Q: What does ωB97M-V//ωB97X-D3(BJ) give for gaseous MnH(CO)3 (name: tricarbonylhydridomanganese) (remark: a ground state's spin is unsure)?
A: The Mn 3d AO contribution to the ionized MO (vertical ionization) is 78 %, the O 2p AO contribution to the ionized MO (vertical ionization) is 11 %, the C 2p AO contribution to the ionized MO (vertical ionization) is 10 % and the √⟨r²⟩ of the orbital emptied upon vertical ionization is 1.4 Å.

Q: What does transition-state theory with Eckart tunneling on CCSD(T)//ωB97X-D3(BJ) give for the exchange reaction MoO2Cl2(g) + SiH2I2(g) → MoO2ClI(g) + SiH2ClI(g) (remark: not checked against measurements; its basis overbinds saddles with such heavy atoms, so the barrier is probably too low)?
A: The log10(k_∞/cm³ molecule⁻¹ s⁻¹) at 100 °C is -27.6, the log10(k_∞/cm³ molecule⁻¹ s⁻¹) at 200 °C is -25.0, the log10(k_∞/cm³ molecule⁻¹ s⁻¹) at 300 °C is -23.3 and the log10(k_∞/cm³ molecule⁻¹ s⁻¹) at 400 °C is -22.1.

Q: What does HSE06 on r²SCAN+rVV10 geometries give for a vacancy of O at the 180° domain wall on (10-10) in wurtzite ZnO (the zigzag inversion boundary IDB*, charge +2, one defect per 101 Å² of wall, wall moving held flat) (remark: not checked against measurements)?
A: The intrinsic domain-wall motion barrier (no defect) for the same wall area is 1.474 eV.

Task: estimate the DFT-r2SCAN result for an O atom (neighbours Zn at 2.01 Å (which has 5 O), In at 2.12 Å (6 O), In at 2.17 Å (6 O), In at 2.23 Å (5 O); 2.52 Å from the defect) at an O vacancy holding two H (charge 0; as two H on metals; the missing O was bonded to 1 In, 1 Ga and 1 Zn; nearest metals Zn at 1.9 Å, Ga at 1.9 Å, In at 2.3 Å, Zn at 3.4 Å and Zn at 3.5 Å) in amorphous 5:1:6 indium-gallium-zinc oxide (remark: not checked against measurements; a learned potential made the glass; with the core hole its sign may differ).
Answer: O 1s XPS binding energy shift (initial-state approximation) referenced to the mean of all O sites in the defect-free film -0.29 eV and initial-state oxygen 1s core-electron binding energy minus that of the same atom without the defect -0.26 eV

Task: estimate the HSE06//r²SCAN+rVV10 result for Si0.5Ge0.5(100), with OH on each dimer's Si and H on its Ge, on alternate sides of the row, after replacing 1.6 OH per nm² by Cl (1.23 nm² cell) (remark: one random arrangement of the alloy; r2SCAN+rVV10 missed its lab check on level shifts).
Answer: E_VBM − E_vac for the upper half of the slab -5.36 eV and lowest unoccupied state in the upper half of the slab, referenced to the vacuum level -3.62 eV

Q: What does rev-vdW-DF2 give for HfBr4 on clean Ru(0001) (adsorbed as the whole molecule, 0.99 per square nanometre) (remark: the same calculation in r2SCAN+rVV10 missed its lab check)?
A: The adsorption energy, defined as E(adsorbate/surface) − E(surface) − E(free adsorbate) is -3.24 eV.

Task: estimate the DFT-r2SCAN result for the complex formed by substitutional boron on the gallium site and an interstitial hydrogen atom (B(Ga)–H(i)) in wurtzite GaN (charge +1, atom: B with 3 N at 1.52 Å, part of the defect).
Answer: ground-state q_Bader(B) 2.16 e

Task: estimate the LAK on r²SCAN geometries result for an O atom (bonded to 3 In and 1 Ga; 2.58 Å from the defect) (the higher in coupling of 2 such) at an O vacancy holding one H (charge +1; as H on metal; the missing O was bonded to 2 In and 2 Ga; nearest metals Ga at 2.1 Å, In at 2.2 Å, In at 2.2 Å, Ga at 2.4 Å and In at 3.5 Å) in amorphous 3:2:1 indium-gallium-zinc oxide (remark: such values missed their lab check; a learned potential made the glass).
Answer: ¹⁷O NMR quadrupolar coupling parameter C_Q 2.83 MHz

Task: estimate the scalar-relativistic PBE0 result for an isolated pair of neutral S and Cr atoms (lowest electronic state found, relative to the separate atoms) (remark: not checked against measurements).
Answer: pair interaction energy at an interatomic distance of 0.2 Å 7413.1 eV, pair interaction energy at an interatomic distance of 0.25 Å 4749.9 eV, pair interaction energy at an interatomic distance of 0.3 Å 3120.0 eV, pair interaction energy at an interatomic distance of 0.35 Å 2120.0 eV, pair interaction energy at an interatomic distance of 0.4 Å 1496.5 eV and pair interaction energy at an interatomic distance of 0.45 Å 1083.5 eV

Q: What does rev-vdW-DF2//r²SCAN+rVV10 give for the reaction Mo(CO)6 → Mo(CO)5* + CO at a full inhibitor layer of hexafluoroacetylacetone (enol) (bound by Hhfac + NH2* → C5HO2F6* + NH3; 1.7 per nm²) on NH2/NH-terminated amorphous Si3N4 (4.3 NH2/nm², 4.3 NH/nm²) (A = 1.16 nm² per cell) (remark: not checked against measurements; its edge-sharing tetrahedra may be unusually reactive; one patch of a glass that a learned potential made; the slab has a lower form)?
A: The energy of the transition state with respect to the separated reactants is 1.85 eV, the E_a from the adsorbed state is 2.21 eV, the change in transition-state energy on inhibition, inhibited minus uninhibited, most favourable site on each surface is 1.18 eV, the reaction energy to the adsorbed products, relative to the separated reactants is 1.72 eV and the ΔE_rxn (separated reactants → separated products) is 1.34 eV.

Task: estimate the r²SCAN+rVV10 result for the reaction [C6H4N3]* + Mo(CO)6 → [C6H4N3]Mo(CO)5* + CO at a full inhibitor layer of benzotriazole (bound by benzotriazole + OH* → C6H4N3* + H2O; 3.6 per nm²), less one molecule per cell, on amorphous Al2O3 film surface with an areal OH density of 7.2/nm² (A = 1.11 nm² per cell) (remark: an unconfirmed saddle; one patch of a glass that a learned potential made; the slab has a lower form).
Answer: transition-state Mo–N distance (reacting atoms) 2.88 Å and transition-state Mo–C distance (reacting atoms) 2.78 Å

Q: What does ωB97M-V/SMD//B3LYP-D4 with 12 explicit outer waters give for the formation of [MoO(OH)5]²⁻ and H⁺ from [MoO(OH)4]⁻ and H2O in water (remark: this method missed its lab check; the method's mean absolute error on like measurements is 1.6 log units)?
A: The acid ionization constant (pK_a) at 25 °C is 13.8 and the ΔG°_rxn(25 °C) is 78.7 kJ/mol.

Q: What does scalar-relativistic LDA give for a neutral H atom interacting with a neutral Sn atom in vacuum (lowest state found, referenced to the free atoms) (remark: not checked against measurements)?
A: The pair interaction energy at an interatomic distance of 0.05 Å is 9350.1 eV, the pair interaction energy at an interatomic distance of 0.07 Å is 5837.1 eV, the pair interaction energy at an interatomic distance of 0.1 Å is 3390.9 eV, the pair interaction energy at an interatomic distance of 0.125 Å is 2343.3 eV, the pair interaction energy at an interatomic distance of 0.15 Å is 1706.5 eV and the pair interaction energy at an interatomic distance of 0.2 Å is 1014.3 eV.

Task: estimate the LC-ωPBE-D3(BJ)/SMD//B3LYP-D4 result for the oxidation of the Si–H bond in Si(OH)2F-H by H2O2 in aqueous solution (alternative path (not the lowest found) via multi-step oxidation, 3 extra explicit waters, 1 M etchant) (remark: this method missed its lab check).
Answer: ΔG‡(25 °C, largest rise from reactants or any earlier minimum) 124.8 kJ/mol

Q: What does ωB97M-V//r²SCAN+rVV10 give for iPrOH adsorbed on hydroxylated monoclinic ZrO2(-111), with 4.5 bridging OH per nm² (adsorbed as the whole molecule, 0.75 per square nanometre) (remark: not checked against measurements; a bond of the surface opens)?
A: The adsorption energy, defined as E(adsorbate/surface) − E(surface) − E(free adsorbate) is -1.37 eV.

Task: estimate the PBE0-D3(BJ)//ωB97X-D3(BJ) result for the gas-phase abstraction Ni(acac)2 + Cl → Ni(CH3C(O)CHC(CH2)O)(acac) + HCl (acac: acetylacetonate) (remark: the same calculation in ωB97M-V missed its lab check on transition metals' reaction enthalpies; a ground state's spin is unsure).
Answer: enthalpy of reaction at 298 K -44.8 kJ/mol

Q: What does rev-vdW-DF2//r²SCAN+rVV10 give for the etch step *Zn + *OH + HBr(g) → *Zn-Br + H2O(g) (HBr turning OH into H2O, with its Br going to Zn) on OH-terminated a-InGaZnO4, 6.9 OH/nm² (surface area of 1.16 nm² per cell) (remark: not checked against measurements; one patch of a glass that a learned potential made; the surface is metastable, as it has a lower form)?
A: The ΔE_rxn (separated reactants → separated products) is -0.91 eV, the energy change from the separated reactants to the products as adsorbed, desorption not included is -0.97 eV and the E_des(product) is 0.07 eV.

Task: estimate the HSE06 on r²SCAN geometries result for a Zn atom (bonded to 4 O at 1.92 to 2.07 Å) in amorphous oxide of In and Zn in the atomic ratio 1:3 (non-defective cell, melt-quench realization 1) (remark: such values missed their lab check; a learned potential made the glass).
Answer: C_Q(⁶⁷Zn) -20.7 MHz

Q: What does optB88-vdW//rev-vdW-DF2 give for AlH(CH3)Cl(a) → AlH(CH3)(a) + Cl(a) on CoAl(110)-Al/Co (remark: this method puts whole depositions too far uphill)?
A: The reaction energy with each species adsorbed separately is -0.24 eV.

Q: What does rev-vdW-DF2 give for the transition state for diffusion of H into the Al-terminated θ-CuAl2(001) surface (adsorbed hydrogen at 9.6 atoms per nm² (7 per cell), only the most loosely bound atom going subsurface, between its most favorable sites on the surface and at most 2.15 Å below it) (remark: the saddle leads to a state with another adatom moved)?
A: The max. host atom displacement (combined effect of all H in the cell) is 0.56 Å and the substrate deformation energy per supercell caused by all its H atoms is 1.09 eV.

Q: What does ωB97M-V//ωB97X-D3(BJ) give for the gas-phase dissociative ionization e⁻ + PCl2(OSiMe3) → PCl(OSiMe3)⁺ + Cl + 2 e⁻ (remark: not checked against measurements)?
A: The minimum energy thermochemically required for the reaction at 0 K is 10.57 eV.

Q: What does LAK on r²SCAN geometries give for Be-substituted InAs (F-43m, 1.56% Be occupancy on the In site, 2.8×10²⁰ cm⁻³) (periodic impurity array (q = 0), undoped r2SCAN+rVV10 latt. params., w/o SOC) (remark: the same calculation in HSE06 missed its lab check)?
A: The optical band gap widening is 0.243 eV, the optical effective mass of holes m*_opt is 0.491 m_0 and the unscreened free-carrier plasma energy is 0.883 eV.

Q: What does one-shot HSE06 on r²SCAN+rVV10 orbitals and geometries give for a vacuum-separated Hf0.5Zr0.5O2 (111) slab containing 5 cation planes and constructed from the nonpolar orthorhombic structure (space group Pbcn) (Miller indices referred to a 4.9 × 5.7 × 5.2 Å cell, alternating Hf and Zr planes, clean surface) (remark: not checked against measurements; it may have no barrier to the lower form; only metastable; the k-mesh can miss a band edge)?
A: The electron affinity E_ea of the termination with the higher vacuum energy, using the bulk conduction band edge is 2.17 eV and the electron affinity E_vac − E_C (bulk E_C, lower of the two faces' vacuum levels) is 2.01 eV.

Q: What does ωB97M-V/SMD//B3LYP-D4 with no outer waters give for aqueous [Ge(C2H4NO2)(OH)3(H2O)] (distorted octahedral, singlet, ligand bound by 1 amine N and 1 carboxyl O; ligand, in any protonation state: glycinate)?
A: The IAO partial charge of Ge is 1.67 e, the intrinsic atomic orbital charge on the glycinate ligand is -0.31 e, the aqua ligand charge (IAO) is 0.17 e, the average OH ligand charge (IAO) is -0.51 e and the IAO partial charge of the most positively charged hydrogen atom is 0.434 e.